DFT results

Formula, Symmetry, System, Theory, Remark, A_iso(¹³C) [MHz], b(¹³C) (where A∥ = a + 2b) [MHz]
3C-CSi, F-43m, "vacancy–C complex (VSi–CSi), 3C polytype, charge -1, spin 3/2, about Cs symmetry, nucleus: C with 3 Si at 1.83 Å, 3.62 Å from the atom with the most spin", r²SCAN on HSE06 geometries, in a test radical the isotropic part was over 25% off the all-electron value, 58.6, 16.7